Relaxed structures from a DFT study of interstitial H in amorphous In-Sn-Zn oxide (In:Sn:Zn = 4:1:1)

They can include metastable forms and reference structures, such as a clean host or a free molecule. Learned potentials proposed many of the starting structures, and made any amorphous part.

A periodic cell (HIn40O90Sn10Zn10, charge +1), relaxed in r2SCAN:
151
Lattice="12.5152 0 0 0 12.5152 0 0 0 12.5152" pbc="T T T"
In 3.261 3.344 0.054
O 6.803 7.399 0.237
Sn 6.867 9.464 0.265
Zn 4.779 6.515 0.406
Sn 9.534 11.288 0.557
O 7.609 2.057 0.702
O 5.107 2.713 0.797
O 1.59 7.448 0.835
O 4.923 9.553 0.8
In 6.145 0.591 0.898
In 12.186 2.93 0.913
In 10.624 8.51 0.902
In 3.286 10.888 0.938
Zn 9.545 4.875 0.968
O 10.614 0.364 1.094
O 10.167 3.115 1.139
O 3.471 5.243 1.147
O 7.465 11.324 1.137
O 1.755 3.271 1.539
O 7.583 4.966 1.49
In 1.243 5.416 1.515
O 1.265 11.232 1.571
O 9.491 6.843 1.726
O 4.361 12.478 1.706
In 6.535 3.331 2.223
Sn 7.41 6.813 2.249
O 9.819 10.148 2.341
O 5.294 6.86 2.426
O 7.136 8.874 2.355
O 11.883 4.978 2.535
O 11.918 8.243 2.563
O 3.009 9.672 2.787
O 12.279 2.099 2.935
In 1.495 8.22 2.859
In 4.989 8.956 2.962
In 10.836 0.594 3.138
O 6.352 1.407 3.156
In 4.092 5.257 3.245
In 7.813 10.691 3.283
O 2.03 6.262 3.396
In 10.807 6.583 3.447
In 1.834 2.405 3.469
O 8.879 12.472 3.523
In 1.554 11.306 3.595
In 4.63 0.311 3.74
O 3.734 3.166 3.743
O 5.639 10.923 3.868
O 6.051 4.375 3.962
O 2.543 0.511 4.053
In 11.151 9.806 4.088
O 12.026 11.72 4.145
O 8.021 6.561 4.164
In 11.49 3.582 4.331
In 7.932 1.508 4.441
O 0.833 9.501 4.482
O 10.388 8.11 4.843
O 1.028 3.707 4.945
O 4.831 8.339 4.995
O 10.784 1.524 5.093
O 8.826 3.278 5.079
O 11.014 5.414 5.103
O 7.781 9.852 5.191
Zn 1.724 5.566 5.282
O 3.818 5.37 5.423
In 7.491 4.93 5.462
O 4.787 1.081 5.723
In 4.521 3.32 5.701
In 8.531 7.982 5.672
In 5.285 10.159 5.907
O 3.255 11.027 5.941
O 2.265 7.498 6.103
In 1.812 9.578 6.322
O 10.424 10.602 6.264
In 11.837 12.282 6.302
O 8.151 0.722 6.352
O 0.93 1.043 6.41
Sn 4.361 7.008 6.492
O 6.396 3.467 6.626
In 2.904 0.509 6.659
Sn 9.744 2.142 6.747
O 6.331 6.483 6.7
O 8.947 6.162 6.896
In 8.41 11.062 6.871
Zn 6.196 0.618 6.982
In 0.8 3.067 7.011
O 11.228 3.49 6.961
O 2.994 2.715 7.107
O 0.836 5.296 7.2
In 11.106 5.672 7.193
O 6.334 11.249 7.206
O 0.447 10.785 7.432
O 12.016 7.642 7.629
Zn 11.358 9.458 7.624
O 4.618 8.796 7.662
O 8.107 8.759 7.739
O 10.683 0.672 7.802
H 3.647 8.969 7.915
Sn 1.46 7.059 8.002
O 8.684 2.856 8.228
O 3.412 6.358 8.212
Sn 7.59 6.827 8.304
O 2.147 8.97 8.361
Sn 6.694 3.246 8.629
O 5.976 1.3 8.743
O 2.791 0.353 8.838
O 4.882 3.938 9.01
O 8.456 11.574 8.985
In 3.132 2.784 9.226
O 0.937 2.92 9.184
O 7.619 5.011 9.251
In 1.652 10.912 9.306
O 11.1 5.128 9.4
O 10.584 10.044 9.39
O 6.01 7.12 9.625
O 3.851 10.637 9.75
In 10.413 12.312 9.681
In 8.563 9.512 9.825
In 4.954 8.931 9.887
In 9.531 3.698 9.972
In 4.328 5.691 9.994
O 1.097 6.668 9.972
O 8.765 7.389 9.99
In 7.322 0.428 10.146
O 12.502 12.139 10.192
Zn 0.019 1.649 10.32
In 0.557 4.666 10.325
O 7.491 2.606 10.5
Sn 3.966 12.505 10.519
O 10.555 1.976 10.598
Zn 10.48 6.521 10.664
O 2.717 4.427 10.752
Zn 11.679 9.454 10.812
O 6.672 9.728 10.777
O 3.732 1.913 11.004
O 1.11 9.614 10.952
In 7.423 6.116 11.21
O 3.73 7.542 11.195
Sn 1.718 7.825 11.447
O 5.763 12.425 11.421
O 9.027 12.419 11.43
O 9.266 5.14 11.553
O 5.621 5.103 11.653
O 11.533 7.718 11.698
O 2.546 11.828 11.756
Zn 6.35 3.237 11.886
O 0.541 1.547 12.174
O 0.121 4.725 12.314
O 8.895 9.458 12.26
In 0.4 12.005 12.379
Zn 9.457 1.748 12.477
O 11.333 10.506 12.46

A periodic cell (HIn40O90Sn10Zn10, charge +1), relaxed in HSE06:
151
Lattice="12.5152 0 0 0 12.5152 0 0 0 12.5152" pbc="T T T"
In 3.274 3.353 0.049
O 6.834 7.394 0.252
Sn 6.883 9.453 0.28
Zn 4.812 6.49 0.426
Sn 9.53 11.288 0.552
O 7.598 2.061 0.706
O 5.112 2.719 0.772
O 1.595 7.438 0.799
O 4.949 9.559 0.814
In 6.157 0.587 0.88
In 12.204 2.929 0.919
Zn 9.498 4.872 0.942
In 10.596 8.507 0.923
In 3.317 10.888 0.969
O 10.523 0.377 1.139
O 10.195 3.145 1.097
O 7.47 11.32 1.138
O 3.489 5.233 1.166
O 1.774 3.253 1.529
O 7.569 4.96 1.526
In 1.274 5.411 1.507
O 1.282 11.203 1.561
O 4.405 12.467 1.715
O 9.494 6.827 1.768
In 6.504 3.325 2.225
Sn 7.416 6.809 2.269
O 9.829 10.147 2.343
O 5.305 6.866 2.436
O 7.143 8.869 2.363
O 11.931 8.242 2.55
O 11.949 4.979 2.558
In 1.503 8.229 2.822
O 3.027 9.653 2.78
O 12.286 2.091 2.932
In 5.004 8.953 2.976
In 10.823 0.598 3.156
O 6.347 1.421 3.176
In 4.099 5.27 3.262
In 7.824 10.686 3.282
O 2.045 6.283 3.384
In 10.86 6.572 3.441
In 1.844 2.401 3.457
In 1.526 11.318 3.574
O 8.873 12.464 3.561
In 4.641 0.297 3.748
O 3.715 3.191 3.769
O 6.036 4.383 3.946
O 5.643 10.914 3.888
O 2.548 0.499 3.999
In 11.155 9.8 4.08
O 7.968 6.575 4.19
O 12.01 11.721 4.153
In 11.533 3.581 4.324
In 7.929 1.506 4.447
O 0.845 9.515 4.456
O 10.409 8.098 4.82
O 1.045 3.687 4.957
O 4.824 8.349 5.013
O 10.778 1.566 5.08
O 8.774 3.271 5.109
O 10.993 5.387 5.091
O 7.844 9.851 5.175
Zn 1.738 5.564 5.276
O 3.82 5.382 5.432
In 7.456 4.931 5.457
O 4.755 1.075 5.729
In 4.489 3.319 5.717
In 8.561 7.982 5.662
In 5.248 10.165 5.917
O 3.24 11.029 5.965
O 2.265 7.503 6.112
In 1.804 9.572 6.304
O 10.431 10.605 6.272
In 11.837 12.278 6.313
O 8.157 0.731 6.352
O 0.931 1.037 6.419
Sn 4.356 7.014 6.501
O 6.351 3.492 6.633
In 2.896 0.503 6.687
Sn 9.741 2.158 6.739
O 6.31 6.474 6.712
In 8.416 11.077 6.844
O 8.947 6.178 6.89
Zn 6.196 0.621 6.972
In 0.798 3.063 7.025
O 11.236 3.487 6.974
O 2.986 2.707 7.14
O 0.836 5.299 7.193
In 11.106 5.662 7.181
O 6.345 11.249 7.16
O 0.448 10.775 7.416
O 12.016 7.627 7.625
Zn 11.357 9.455 7.638
O 4.601 8.797 7.674
O 8.098 8.751 7.725
O 10.669 0.673 7.785
H 3.634 8.959 7.922
Sn 1.455 7.057 7.997
O 8.688 2.9 8.205
O 3.407 6.36 8.211
Sn 7.583 6.83 8.283
O 2.132 8.966 8.343
Sn 6.7 3.259 8.62
O 6.018 1.317 8.726
O 2.79 0.299 8.842
O 8.451 11.576 8.97
O 4.892 3.924 9.051
In 3.128 2.811 9.247
O 0.94 2.937 9.204
O 7.599 5.028 9.231
In 1.645 10.893 9.285
O 11.102 5.126 9.407
O 10.573 10.042 9.402
O 6.008 7.132 9.61
In 10.412 12.309 9.67
In 8.549 9.519 9.789
O 3.846 10.62 9.788
In 4.971 8.94 9.889
In 9.532 3.695 9.963
In 4.341 5.697 9.983
O 1.105 6.68 9.975
O 8.745 7.403 9.968
In 7.333 0.441 10.135
O 12.505 12.126 10.174
Zn 0.007 1.644 10.329
In 0.562 4.684 10.331
O 7.507 2.614 10.484
Sn 3.943 12.492 10.532
O 10.54 1.966 10.566
Zn 10.45 6.525 10.65
O 2.734 4.444 10.758
Zn 11.661 9.45 10.843
O 6.688 9.71 10.793
O 1.103 9.598 10.933
O 3.658 1.89 11.002
In 7.413 6.149 11.179
O 3.746 7.552 11.175
Sn 1.763 7.837 11.427
O 9.028 12.404 11.415
O 5.755 12.465 11.393
O 9.227 5.14 11.527
O 5.637 5.122 11.645
O 11.46 7.725 11.717
O 2.568 11.808 11.793
Zn 6.387 3.257 11.887
O 0.481 1.503 12.193
O 0.168 4.702 12.317
O 8.898 9.461 12.289
In 0.436 11.971 12.356
Zn 9.459 1.745 12.489
O 11.335 10.538 12.47

A periodic cell (HIn40O90Sn10Zn10, charge -1), relaxed in r2SCAN:
151
Lattice="12.5152 0 0 0 12.5152 0 0 0 12.5152" pbc="T T T"
O 11.299 10.446 0.009
In 0.314 11.98 0.035
In 3.275 3.414 0.069
O 6.791 7.409 0.207
Sn 6.813 9.475 0.186
Zn 4.749 6.562 0.376
Sn 9.506 11.283 0.58
O 7.595 2.077 0.659
O 5.099 2.749 0.833
In 12.175 2.856 0.836
O 4.904 9.552 0.806
In 6.158 0.593 0.895
O 1.513 7.434 0.851
In 10.624 8.508 0.908
Zn 9.585 4.865 0.961
In 3.234 10.855 1.038
O 10.697 0.317 1.095
O 3.433 5.298 1.138
O 7.44 11.319 1.138
O 10.171 3.089 1.168
O 1.728 3.283 1.506
O 7.617 4.976 1.48
In 1.185 5.411 1.524
O 9.492 6.855 1.702
O 4.367 12.469 1.685
O 1.23 11.246 1.752
In 6.563 3.352 2.207
Sn 7.421 6.827 2.214
O 7.141 8.872 2.321
O 5.313 6.841 2.384
O 9.812 10.152 2.361
O 11.829 5.007 2.541
O 11.887 8.239 2.592
O 3.006 9.588 2.78
O 12.28 2.102 2.901
In 1.453 8.201 2.91
In 5.011 8.944 2.937
O 6.39 1.405 3.084
In 10.882 0.559 3.165
In 4.087 5.306 3.243
In 7.821 10.685 3.273
In 1.837 2.425 3.44
O 2.007 6.24 3.411
In 10.743 6.592 3.474
O 8.893 12.492 3.495
In 4.654 0.321 3.7
O 3.709 3.254 3.711
O 5.659 10.927 3.848
In 1.67 11.248 3.791
O 2.576 0.58 4.04
O 6.072 4.375 3.96
O 8.074 6.556 4.127
In 11.193 9.795 4.135
O 12.075 11.707 4.208
In 11.487 3.581 4.304
In 7.898 1.489 4.454
O 0.823 9.425 4.579
O 1.022 3.705 4.936
O 10.38 8.112 4.878
O 4.858 8.289 4.912
O 10.836 1.523 5.102
O 8.836 3.257 5.059
O 10.969 5.389 5.106
O 7.825 9.858 5.172
Zn 1.757 5.561 5.311
O 3.845 5.408 5.437
In 7.525 4.939 5.45
O 3.136 10.947 5.548
O 4.916 1.198 5.58
In 4.553 3.359 5.661
In 8.508 7.981 5.677
In 5.251 10.128 5.879
O 2.261 7.471 6.141
O 10.449 10.605 6.295
In 11.878 12.269 6.345
O 8.178 0.728 6.357
O 0.993 1.018 6.436
In 1.915 9.534 6.441
Sn 4.377 7.07 6.518
In 2.973 0.494 6.628
O 6.417 3.524 6.623
Sn 9.764 2.136 6.739
O 6.368 6.501 6.659
O 8.95 6.164 6.902
In 8.437 11.07 6.872
Zn 6.114 0.583 6.971
In 0.828 3.053 7.001
O 11.252 3.479 6.962
O 3.04 2.71 7.106
O 6.372 11.238 7.13
O 0.841 5.277 7.203
In 11.1 5.655 7.193
O 4.691 8.83 7.5
O 0.48 10.778 7.46
O 11.99 7.604 7.649
O 8.132 8.773 7.735
Zn 11.37 9.441 7.66
H 4.095 12.206 7.684
O 10.719 0.691 7.822
Sn 1.447 7.032 8.04
O 8.709 2.889 8.211
O 3.41 6.361 8.228
Sn 7.573 6.848 8.296
O 2.026 8.918 8.496
Sn 6.714 3.266 8.606
O 6.001 1.338 8.7
O 4.91 3.979 9.014
O 8.466 11.624 8.997
In 3.182 2.827 9.229
O 0.965 2.935 9.168
O 2.349 0.496 9.326
O 7.62 5.031 9.251
O 11.078 5.119 9.398
O 10.563 10.036 9.396
In 1.592 10.858 9.381
O 5.977 7.147 9.584
In 4.854 8.99 9.595
In 8.542 9.544 9.827
O 3.763 10.73 9.769
In 10.4 12.457 9.755
In 9.526 3.688 9.989
In 4.321 5.727 10
O 1.058 6.618 10.007
O 8.736 7.403 9.99
In 7.267 0.429 10.138
Zn 0.665 1.319 10.216
In 0.511 4.61 10.333
O 12.404 12.012 10.317
O 7.454 2.615 10.484
Zn 10.454 6.533 10.638
Sn 3.84 0.024 10.671
O 10.46 1.978 10.691
O 6.588 9.717 10.69
O 2.705 4.436 10.754
Zn 11.665 9.482 10.822
O 3.864 2 11.035
O 1.096 9.604 11.074
In 7.409 6.115 11.196
O 3.711 7.551 11.188
O 5.717 12.421 11.43
Sn 1.709 7.795 11.457
O 8.965 12.4 11.476
O 9.257 5.147 11.556
O 5.601 5.114 11.656
O 11.488 7.721 11.686
Zn 6.273 3.216 11.845
O 2.485 11.824 11.924
O 0.602 1.491 12.142
O 8.844 9.478 12.234
O 0.065 4.696 12.316
Zn 9.427 1.77 12.451

A periodic cell (HIn40O90Sn10Zn10, charge -1), relaxed in HSE06:
151
Lattice="12.5152 0 0 0 12.5152 0 0 0 12.5152" pbc="T T T"
O 11.294 10.456 0.025
In 0.335 11.936 0.024
In 3.298 3.426 0.059
O 6.82 7.403 0.227
Sn 6.827 9.463 0.21
Zn 4.788 6.543 0.401
Sn 9.5 11.278 0.575
O 7.598 2.083 0.671
O 5.114 2.749 0.794
In 12.204 2.862 0.839
O 1.54 7.421 0.815
O 4.927 9.557 0.826
In 6.176 0.596 0.869
Zn 9.519 4.851 0.939
In 10.587 8.503 0.926
O 10.628 0.323 1.117
O 10.207 3.116 1.136
In 3.267 10.867 1.071
O 7.444 11.319 1.138
O 3.463 5.286 1.158
O 1.759 3.269 1.49
O 7.59 4.966 1.529
In 1.232 5.407 1.515
O 1.238 11.201 1.744
O 4.425 12.457 1.694
O 9.493 6.829 1.753
In 6.512 3.348 2.227
Sn 7.426 6.824 2.244
O 7.147 8.87 2.331
O 5.322 6.855 2.404
O 9.817 10.146 2.36
O 11.92 5.005 2.567
O 11.902 8.235 2.564
O 3.027 9.583 2.784
O 12.299 2.094 2.891
In 1.463 8.219 2.863
In 5.027 8.948 2.963
O 6.393 1.421 3.112
In 10.885 0.564 3.164
In 4.092 5.331 3.27
In 7.826 10.688 3.271
In 1.856 2.42 3.422
O 2.027 6.271 3.398
In 10.819 6.577 3.462
O 8.901 12.488 3.5
In 4.669 0.31 3.711
O 3.695 3.284 3.729
In 1.651 11.258 3.783
O 2.585 0.562 3.936
O 5.662 10.917 3.878
O 6.046 4.388 3.958
In 11.187 9.794 4.12
O 8.005 6.578 4.164
O 12.058 11.711 4.217
In 11.541 3.579 4.291
In 7.937 1.497 4.434
O 0.82 9.433 4.54
O 10.417 8.092 4.849
O 1.048 3.683 4.948
O 4.834 8.313 4.941
O 10.82 1.577 5.07
O 8.784 3.266 5.093
O 10.958 5.359 5.091
O 7.929 9.863 5.143
Zn 1.769 5.562 5.305
In 7.481 4.947 5.454
O 3.844 5.421 5.453
O 4.849 1.192 5.593
O 3.09 10.959 5.579
In 4.52 3.357 5.673
In 8.556 7.986 5.664
In 5.168 10.15 5.909
O 2.254 7.473 6.152
O 8.193 0.74 6.337
O 10.456 10.608 6.3
O 1.004 1.01 6.434
In 1.862 9.522 6.416
In 11.878 12.265 6.355
Sn 4.369 7.082 6.536
O 6.368 3.541 6.63
In 2.968 0.489 6.711
Sn 9.761 2.157 6.726
O 6.336 6.481 6.684
In 8.44 11.086 6.839
Zn 6.131 0.605 6.941
O 8.949 6.181 6.892
In 0.828 3.045 7.015
O 11.263 3.475 6.979
O 3.031 2.709 7.147
O 6.381 11.252 7.054
O 0.842 5.272 7.205
In 11.099 5.643 7.179
O 0.463 10.77 7.45
O 4.695 8.828 7.528
O 11.985 7.583 7.639
O 8.12 8.767 7.717
Zn 11.355 9.433 7.672
H 4.115 12.182 7.716
O 10.707 0.699 7.799
Sn 1.439 7.027 8.037
O 8.711 2.928 8.187
O 3.403 6.365 8.234
Sn 7.568 6.854 8.272
O 1.991 8.916 8.464
Sn 6.718 3.28 8.597
O 6.044 1.353 8.674
O 8.458 11.628 8.975
O 4.925 3.974 9.062
O 0.979 2.937 9.193
O 7.605 5.048 9.229
O 2.315 0.41 9.316
In 3.179 2.879 9.25
O 11.078 5.109 9.409
O 10.543 10.015 9.406
In 1.573 10.829 9.366
O 5.985 7.159 9.58
In 4.878 8.998 9.613
In 10.393 12.461 9.744
In 8.527 9.552 9.796
O 3.755 10.7 9.802
In 9.518 3.684 9.979
In 4.341 5.742 9.994
O 1.061 6.629 10.009
O 8.721 7.417 9.964
In 7.274 0.444 10.123
Zn 0.686 1.293 10.232
In 0.515 4.625 10.332
O 12.382 11.99 10.308
O 7.465 2.623 10.465
Zn 10.425 6.529 10.629
Sn 3.809 0.001 10.669
O 10.417 1.964 10.666
O 6.605 9.708 10.714
O 2.727 4.469 10.761
Zn 11.636 9.466 10.85
O 3.728 1.965 11.028
O 1.08 9.579 11.051
In 7.4 6.161 11.161
O 3.731 7.565 11.167
Sn 1.752 7.802 11.436
O 5.698 12.478 11.393
O 9.209 5.144 11.536
O 8.956 12.371 11.459
O 5.624 5.138 11.653
O 11.415 7.719 11.709
Zn 6.36 3.264 11.872
O 2.5 11.8 11.955
O 0.542 1.442 12.156
O 0.122 4.678 12.316
O 8.842 9.472 12.266
Zn 9.448 1.756 12.465

A periodic cell (HIn40O90Sn10Zn10, charge -1), relaxed in r2SCAN:
151
Lattice="12.5152 0 0 0 12.5152 0 0 0 12.5152" pbc="T T T"
In 3.266 3.359 0.084
O 6.826 7.367 0.226
Sn 6.774 9.428 0.209
Zn 4.776 6.561 0.404
Sn 9.471 11.271 0.542
O 7.619 2.042 0.71
O 5.124 2.732 0.809
In 3.244 10.91 0.826
In 6.114 0.59 0.87
Zn 9.525 4.875 0.946
O 1.573 7.451 0.873
In 10.604 8.522 0.939
O 4.871 9.35 0.865
In 12.174 2.988 0.956
O 10.621 0.323 1.076
O 7.401 11.302 1.108
O 10.148 3.116 1.15
O 3.47 5.268 1.153
O 7.601 4.959 1.508
In 1.263 5.433 1.543
O 1.754 3.284 1.563
O 1.295 11.368 1.585
O 9.508 6.834 1.733
O 4.345 12.468 1.727
In 6.555 3.321 2.221
Sn 7.419 6.814 2.241
O 7.15 8.858 2.337
O 9.815 10.133 2.331
O 5.324 6.826 2.427
O 11.904 4.967 2.55
O 11.939 8.264 2.6
O 2.976 9.712 2.748
O 12.275 2.101 2.949
In 1.513 8.229 2.933
In 4.973 8.952 2.953
In 10.871 0.559 3.126
O 6.357 1.398 3.161
In 4.115 5.276 3.261
In 7.803 10.67 3.257
O 2.041 6.268 3.43
In 10.817 6.573 3.448
In 1.842 2.401 3.48
O 8.895 12.456 3.457
In 1.616 11.281 3.624
O 3.727 3.206 3.745
In 4.637 0.285 3.754
O 5.66 10.908 3.879
O 6.068 4.367 3.956
O 2.552 0.526 4.062
O 8.064 6.551 4.147
In 11.206 9.791 4.136
O 12.061 11.705 4.148
In 7.98 1.501 4.388
In 11.495 3.565 4.372
O 0.899 9.509 4.594
O 10.42 8.094 4.854
O 4.768 8.32 4.92
O 8.856 3.273 5.048
O 1.039 3.709 4.954
O 10.8 1.488 5.085
O 11.008 5.409 5.105
O 7.843 9.835 5.16
Zn 1.753 5.571 5.319
In 7.508 4.931 5.442
O 3.833 5.399 5.441
O 4.792 1.118 5.708
In 4.514 3.343 5.703
In 8.557 7.965 5.665
In 5.296 10.103 5.93
O 3.289 11.072 5.925
O 2.254 7.499 6.153
O 8.204 0.714 6.299
O 10.476 10.591 6.278
In 11.894 12.265 6.328
O 0.971 1.041 6.443
Sn 4.363 7.057 6.52
In 1.956 9.589 6.483
O 6.397 3.507 6.603
O 6.351 6.465 6.645
In 2.958 0.525 6.731
Sn 9.765 2.121 6.731
In 8.44 11.04 6.843
Zn 6.238 0.637 6.9
O 11.256 3.472 6.914
O 8.956 6.166 6.896
In 0.838 3.073 7.029
O 3.008 2.76 7.12
O 6.38 11.282 7.132
O 0.833 5.288 7.213
In 11.103 5.662 7.198
O 4.776 8.766 7.52
O 0.487 10.8 7.502
O 11.983 7.605 7.664
O 8.123 8.774 7.716
Zn 11.409 9.445 7.659
O 10.693 0.66 7.795
Sn 1.448 7.047 8.046
O 8.711 2.901 8.179
O 3.409 6.343 8.235
Sn 7.553 6.854 8.269
O 2.027 8.918 8.511
O 6.106 1.356 8.632
Sn 6.711 3.289 8.59
O 2.953 0.509 8.879
O 8.46 11.563 8.956
O 4.886 3.871 9.088
O 0.922 2.895 9.199
O 7.615 5.039 9.209
In 3.146 2.688 9.287
O 11.09 5.108 9.4
O 10.55 9.994 9.402
In 1.605 10.877 9.477
O 5.978 7.109 9.591
In 4.822 8.93 9.614
O 3.783 10.688 9.618
In 10.396 12.26 9.659
In 8.495 9.514 9.837
In 9.517 3.705 9.964
In 4.314 5.661 9.999
O 1.055 6.616 10.011
O 8.73 7.392 9.964
In 7.402 0.517 10.057
O 12.405 12.147 10.2
Zn 12.488 1.641 10.329
In 0.554 4.621 10.351
O 7.536 2.68 10.476
O 10.508 1.979 10.592
Zn 10.438 6.512 10.642
O 6.547 9.698 10.716
Sn 3.941 12.43 10.667
O 2.71 4.402 10.766
Zn 11.626 9.383 10.831
O 1.031 9.51 11.047
O 3.595 1.849 11.15
In 7.389 6.115 11.166
O 3.727 7.515 11.173
O 5.853 0.253 11.318
O 9.029 12.409 11.413
O 9.232 5.142 11.54
Sn 1.742 7.761 11.469
O 2.214 11.784 11.539
O 5.61 5.094 11.66
O 11.428 7.677 11.742
Zn 6.35 3.209 11.869
H 4.492 11.163 11.999
O 0.442 1.589 12.194
O 8.813 9.467 12.219
O 0.123 4.755 12.338
In 0.261 12.051 12.433
Zn 9.464 1.747 12.464
O 11.276 10.476 12.467

A periodic cell (HIn40O90Sn10Zn10, charge -1), relaxed in HSE06:
151
Lattice="12.5152 0 0 0 12.5152 0 0 0 12.5152" pbc="T T T"
In 3.274 3.354 0.084
O 6.849 7.369 0.238
Sn 6.792 9.423 0.223
Zn 4.804 6.523 0.417
Sn 9.468 11.274 0.539
O 7.611 2.044 0.71
In 6.119 0.591 0.838
O 5.133 2.74 0.788
O 1.583 7.427 0.847
In 3.271 10.931 0.839
Zn 9.479 4.876 0.924
O 4.9 9.389 0.879
In 12.189 2.985 0.962
In 10.566 8.521 0.964
O 10.549 0.335 1.113
O 10.173 3.147 1.113
O 7.41 11.306 1.107
O 3.486 5.246 1.176
O 7.583 4.961 1.54
In 1.294 5.419 1.543
O 1.769 3.262 1.558
O 1.321 11.383 1.567
O 4.384 12.474 1.735
O 9.506 6.823 1.78
In 6.532 3.316 2.223
Sn 7.416 6.815 2.261
O 7.155 8.859 2.341
O 9.821 10.133 2.33
O 5.323 6.841 2.431
O 11.963 4.969 2.571
O 11.949 8.267 2.588
O 2.977 9.705 2.73
O 12.281 2.093 2.946
In 1.518 8.232 2.902
In 4.98 8.963 2.96
In 10.862 0.561 3.141
O 6.36 1.417 3.184
In 4.125 5.288 3.278
In 7.809 10.671 3.255
O 2.053 6.286 3.421
In 10.869 6.563 3.443
In 1.852 2.392 3.474
O 8.893 12.451 3.491
In 1.597 11.286 3.598
In 4.654 0.282 3.758
O 3.709 3.227 3.772
O 6.053 4.378 3.938
O 5.663 10.904 3.899
O 2.56 0.51 4.021
In 11.205 9.789 4.133
O 8.003 6.57 4.174
O 12.048 11.704 4.155
In 7.982 1.499 4.397
In 11.534 3.561 4.369
O 0.909 9.522 4.569
O 10.442 8.08 4.834
O 4.758 8.337 4.93
O 1.053 3.688 4.962
O 10.793 1.532 5.069
O 8.803 3.269 5.079
O 10.984 5.381 5.092
O 7.929 9.841 5.138
Zn 1.767 5.567 5.315
In 7.471 4.935 5.438
O 3.837 5.415 5.447
O 4.769 1.114 5.714
In 4.484 3.346 5.721
In 8.587 7.966 5.655
In 5.249 10.111 5.947
O 3.271 11.071 5.968
O 2.254 7.507 6.163
O 8.216 0.72 6.3
O 10.492 10.592 6.288
In 11.9 12.259 6.345
O 0.975 1.033 6.459
Sn 4.357 7.068 6.527
In 1.931 9.587 6.474
O 6.353 3.535 6.613
Sn 9.762 2.137 6.724
O 6.329 6.46 6.657
In 2.956 0.526 6.751
In 8.451 11.052 6.818
Zn 6.239 0.632 6.892
O 11.266 3.469 6.925
O 8.954 6.181 6.891
In 0.84 3.07 7.041
O 2.998 2.766 7.139
O 6.397 11.275 7.08
O 0.833 5.29 7.2
In 11.1 5.651 7.186
O 4.77 8.765 7.532
O 0.488 10.795 7.508
O 11.983 7.585 7.659
O 8.113 8.766 7.701
Zn 11.407 9.436 7.677
O 10.681 0.663 7.779
Sn 1.444 7.038 8.041
O 8.719 2.948 8.156
O 3.405 6.341 8.231
Sn 7.545 6.856 8.249
O 2.001 8.907 8.494
O 6.164 1.364 8.614
Sn 6.719 3.297 8.583
O 3.025 0.531 8.875
O 8.457 11.562 8.941
O 4.898 3.843 9.128
O 0.928 2.901 9.215
O 7.592 5.053 9.193
In 3.149 2.686 9.307
O 11.093 5.103 9.408
O 10.538 9.985 9.416
In 1.595 10.825 9.492
O 5.974 7.115 9.577
In 4.839 8.936 9.62
O 3.769 10.672 9.638
In 10.393 12.25 9.644
In 8.481 9.518 9.806
O 8.711 7.404 9.943
In 9.516 3.704 9.956
In 4.323 5.655 9.984
O 1.066 6.611 10.011
In 7.413 0.524 10.057
O 12.4 12.133 10.177
Zn 12.467 1.635 10.329
In 0.565 4.625 10.357
O 7.55 2.684 10.462
O 10.489 1.974 10.566
Zn 10.41 6.51 10.632
O 6.561 9.68 10.729
Sn 3.925 12.425 10.666
O 2.729 4.405 10.772
Zn 11.596 9.37 10.87
O 1.009 9.464 11.037
In 7.376 6.151 11.139
O 3.532 1.823 11.173
O 3.737 7.517 11.157
O 5.841 0.274 11.288
O 9.033 12.393 11.397
O 9.191 5.143 11.519
Sn 1.773 7.748 11.456
O 2.206 11.742 11.517
O 5.625 5.114 11.649
O 11.352 7.676 11.77
Zn 6.382 3.232 11.867
H 4.498 11.2 12.007
O 0.382 1.555 12.204
O 8.817 9.473 12.241
O 0.171 4.729 12.341
In 0.28 12.03 12.41
Zn 9.472 1.746 12.473
O 11.278 10.502 12.481
